DFT results

When Y5Sb3 (P63/mcm) is calculated with r²SCAN, the cell volume per atom is 28 Å3/atom.
We ran r²SCAN on TiMo3N4 (Pm-3m) and found that its cell volume per atom is 10 Å3/atom.
When Zr4N3 (R-3m) is calculated with r²SCAN, the formation energy ΔEcp relative to the most competing phases is 9 meV per atom, the E_coh per atom is 6.99 eV atom⁻¹ and the total DOS at the Fermi energy is 0.61 per eV per atom.
When the (11-21) surface of CaZn5 (P6/mmm) is calculated with r²SCAN, the work function is 3.9 eV.
We ran r²SCAN on C1 Se1 Y2 (R-3m) and found that its Λ50 at 300 K (phonon BTE, r2SCAN) is 23.7 nm, its proportion of heat-carrying phonon scattering due to four-phonon interactions in an r2SCAN BTE calculation at 300 K is 7.4 % and its lattice thermal conductivity enhancement on isotopic purification at 300 K (r2SCAN) is 4.0 %.
When Mg2 O6 V1 W1 (P1) is calculated with r²SCAN+U+rVV10, the mass density is 6.04 g/cc and the formation energy ΔEcp relative to the most competing phases is 59 meV per atom.
When Mo1 Ta2 Ti1 (F-43m) (spin-orbit: if heavy) is calculated with the Boltzmann equation for a metal (on r²SCAN's electron-phonon coupling, with PBEsol's spin-orbit correction), the r2SCAN electron-phonon resistivity at 300 K, SOC-corrected where applicable is 28.69 uOhm cm, the phonon-limited resistivity at 300 K along the most conductive direction (r2SCAN, with any spin-orbit correction) is 28.69 uOhm cm, the maximum-to-minimum directional resistivity ratio from r2SCAN with any spin-orbit coupling correction is 1.00, the electron mean free path λ at 300 K (r2SCAN, with any SOC correction) is 1.8 nm, the Drude momentum relaxation time of electrons at 300 K in r2SCAN, with any spin-orbit coupling correction included is 3.1 fs and the electrical resistivity of a square nanowire 8 nm wide at 300 K (r2SCAN, with any SOC correction) is 34.0 uOhm cm.
When HfW7 (P4/mmm) is calculated with r²SCAN, the Ep,mid/Ep,max of the three principal plasma energies is 0.99, the α_sol (flat surface) is 37 %, the visible light transmittance of a film 10 nm thick is 19 %, the localized surface plasmon resonance quality factor −ε1/ε2 at 633 nm is 0.08, the optical reflectivity at a wavelength of 633 nm is 59 % and the absolute reflectance anisotropy between polarizations at 633 nm is 1 points.
We ran ensemble Monte Carlo (on r²SCAN's valleys corrected by HSE06) on O3 Sr1 Zn2 (Cmc2₁) (bands: hse06, direction: fastest, kelvin: 300, field: 100, length: 50) and found that its maximum electron drift velocity is 2.17 10⁷ cm/s, its E-field to attain 90% of max. electron velocity is 310 kV/cm, its field E_peak of maximum electron drift velocity is 390 kV/cm, its relative decrease in electron velocity between the peak-velocity field and twice that field is 31 %, its drift velocity of electrons in an electric field of 100 kV/cm is 0.98 10⁷ cm/s and its average carrier energy for electrons under a 100 kV/cm applied field is 0.053 eV.
When As1 Ga1 O4 (P2₁/c) is calculated with r²SCAN, the mass density is 6.08 g/cc, the formation energy ΔEcp relative to the most competing phases is 23 meV per atom and the E_coh per atom is 4.47 eV atom⁻¹. When As1 Ga1 O4 (hexagonal, P3121) is measured, the density is 4.2 g/cm³.
We ran the Boltzmann equation for a metal (r²SCAN, scaled by Ziman's formula, with PBEsol's spin-orbit correction) on In4 Ir1 Sr1 (Pmma) and found that its phonon-limited resistivity at 77 K from the Ziman formula (r2SCAN, including any spin-orbit correction) is 5.59 uOhm cm.
We ran r²SCAN+rVV10 on Mg1 N6 Zr5 (P-3m1) and found that its ΔHf is -1.9 eV atom⁻¹.